Calculated properties

Calculations on NiCo2S4 (space group Fd-3m) (+1.6% uniaxial strain along [110], other dimensions held) with DFT-PBE yield a density of electronic states g(E) within roughly 0.4 eV on either side of the Fermi level of 0.553 states/eV per atom.

With DFT-PBE, we obtain for HfMgZn$_4$ (space group Pmma, #51) (-0.75% biaxial strain parallel to (001)) a density of electronic states g(E) within roughly 0.4 eV on either side of the Fermi level of 0.496 states/eV per atom, an elastic strain energy of 1.081 meV atom⁻¹ and an avg. in-plane stress (+ = tension) of -1.279 GPa.

With BLYP, we obtain for TiMn4Al8 (space group I4/mmm) a density of electronic states g(E) within roughly 0.4 eV on either side of the Fermi level of 0.818 states/eV per atom.

With revPBE, we obtain for V$_3$CrO$_8$ (space group Cmmm, #65) a density of electronic states g(E) within roughly 0.4 eV on either side of the Fermi level of 0.409 states/eV per atom, a spin polarization near E$_F$ of 86.09 % and a largest atomic spin magnetic moment of 2.424 μB.

Calculations on HfTi$_5$N$_6$ (space group P$\bar{3}$1m, #162) with DFT-PBE yield a density of electronic states g(E) within roughly 0.4 eV on either side of the Fermi level of 0.469 states/eV per atom.

With DFT (LDA), we obtain for CoFe (space group P21/m) a density of electronic states g(E) within roughly 0.4 eV on either side of the Fermi level of 0.857 states/eV per atom, a spin polarization near E$_F$ of -62.97 % and a largest atomic spin magnetic moment of 2.699 μB. When CoFe (Pm-3m) is measured, the ordered moment is 2.8 μB (for Fe, ordered alloy, approximate, neutron diffraction and magnetization).

With DFT-PBEsol, we obtain for molybdenum dioxide (MoO$_2$) (space group Fd$\bar{3}$m, #227) a density of electronic states g(E) within roughly 0.4 eV on either side of the Fermi level of 0.617 states/eV per atom, a Voigt–Reuss–Hill shear modulus of 32.12 GPa, a VRH-averaged elastic modulus E of 87.67 GPa, a stiffness matrix element C11 of 160.9 GPa, a stiffness matrix element C12 of 81.39 GPa and a stiffness matrix element C44 of 27.85 GPa.

With WC, we obtain for Hf$_2$TiN$_3$ (space group C2/m, #12) (-2% [001] uniaxial strain) a density of electronic states g(E) within roughly 0.4 eV on either side of the Fermi level of 0.335 states/eV per atom, an elastic strain energy of 5.430 meV atom⁻¹ and a uniaxial stress (tension positive) of -8.230 GPa.